Computed values

[transition-state theory on HSE06-D3(BJ)//r2SCAN+rVV10 with a CCSD(T) cluster correction] amorphous SiO2 with a surface OH density of 4.1 nm⁻², etch step (*O)3SiF + Cl2(g) → (*O)2SiClF + *OCl (Cl2 breaking the Si-O back bond), at the Si that starts bonded to F at 1.58, O at 1.60, O at 1.61 and O at 1.63 Å, whose 1.63 Å bond breaks, 1.45 nm² cell (remark: r2SCAN+rVV10 missed its lab check on barriers; a lower path may exist; one patch of a glass that a learned potential made; one site of one small amorphous model; the reference surface relaxed to a lower form; the surface is metastable, as it has a lower form): base-10 logarithm of the reaction rate in s⁻¹ per unoccupied site, starting from the gaseous reactant at 1 Torr and 25 °C = -55.8, base-10 logarithm of the reaction rate in s⁻¹ per unoccupied site, starting from the gaseous reactant at 1 Torr and 250 °C = -30.7, base-10 logarithm of the reaction rate in s⁻¹ per unoccupied site, starting from the gaseous reactant at 1 Torr and 600 °C = -17.3, common logarithm of the rate coefficient in s⁻¹ for crossing the barrier from the adsorbed state at 25 °C = -52.7, common logarithm of the rate coefficient in s⁻¹ for crossing the barrier from the adsorbed state at 250 °C = -24.8, common logarithm of the rate coefficient in s⁻¹ for crossing the barrier from the adsorbed state at 600 °C = -10.0
[transition-state theory on rev-vdW-DF2//r2SCAN+rVV10] H-terminated Si(100)-(2×1), one H per dimer atom, etch step (*Si)SiF3 + HCl(g) → *SiH + SiClF3(g) (HCl breaking the last Si-Si back bond; once the site has reacted with 2 HF), 1.18 nm² cell (remark: r2SCAN+rVV10 missed its lab check on barriers; a lower path may exist; other bonds change too): log10 of the rate per vacant site in s⁻¹ for barrier crossing from the gas phase, 1 Torr and 25 °C = -22.3, log10 of the rate per vacant site in s⁻¹ for barrier crossing from the gas phase, 1 Torr and 250 °C = -11.6, log10 of the rate per vacant site in s⁻¹ for barrier crossing from the gas phase, 1 Torr and 600 °C = -5.8, log10 of the unimolecular rate constant in s⁻¹ at 25 °C, adsorbed state to transition state = -15.6, log10 of the unimolecular rate constant in s⁻¹ at 250 °C, adsorbed state to transition state = -4.1